DFT results

When an ordered monolayer of the sulfonic acid C8H18O3S (R-SO3H → RSO3* + ½ H2, R = octyl) on Pt(111) (clean surface) (5 molecules per nm², 1 per cell) is calculated with rev-vdW-DF2 (remark: this kind of calculation missed its lab check; such tilts were far too large; includes a rearrangement of the surface), the tilt of the tails from the surface normal is 33 degrees. We ran rev-vdW-DF2 on an ordered monolayer of the sulfonic acid C18H38O3S (R-SO3H → RSO3* + ½ H2, R = octadecyl) on Ir(111) (clean surface) (3.93 molecules per nm², 1 per cell) (remark: this kind of calculation missed its lab check; such tilts were far too large) and found that its tilt of the tails from the surface normal is 46 degrees. We ran rev-vdW-DF2 on an ordered monolayer of the silanetriol C12H28O3Si (O-H* + R-Si(OH)3 → O-Si(OH)2R* + H2O, R = dodecyl) on α-quartz SiO2(10-10) with 7.6 vicinal silanols per nm² (3.82 molecules per nm², 1 per cell) (remark: this kind of calculation missed its lab check; such tilts were far too large; the silanes aren't cross-linked) and found that its tilt of the tails from the surface normal is 48 degrees. We ran rev-vdW-DF2 on an ordered monolayer of the alkyne C6H10 (R-C≡CH → RCC* + ½ H2, R = butyl) on Ta(110) (clean surface) (4.35 molecules per nm², 1 per cell) (remark: this kind of calculation missed its lab check; such tilts were far too large) and found that its tilt of the tails from the surface normal is 43 degrees. When an ordered monolayer of the sulfonic acid C10H5F17O3S (R-SO3H → RSO3* + ½ H2, R = 1H,1H,2H,2H-perfluorodecyl) on bare Au(111) (2.29 molecules per nm², 1 per cell) is calculated with rev-vdW-DF2 (remark: this kind of calculation missed its lab check; such tilts were far too large; without the herringbone reconstruction), the tilt of the tails from the surface normal is 56 degrees. When an ordered monolayer of the alcohol C10H5F17O (R-OH → RO* + H*, R = 1H,1H,2H,2H-perfluorodecyl, H* on a surface anion) on ZrO2(001) (monoclinic, clean surface) (3.73 molecules per nm², 1 per cell) is calculated with rev-vdW-DF2 (remark: this kind of calculation missed its lab check; such tilts were far too large), the tilt of the tails from the surface normal is 20 degrees. When an ordered monolayer of the phosphonic acid C4H11O3P (R-PO(OH)2 → RPO3H* + H*, R = butyl, H* on a surface anion) on bare α-Al2O3(1-102) (4.11 molecules per nm², 1 per cell) is calculated with rev-vdW-DF2 (remark: this kind of calculation missed its lab check; such tilts were far too large), the tilt of the tails from the surface normal is 41 degrees.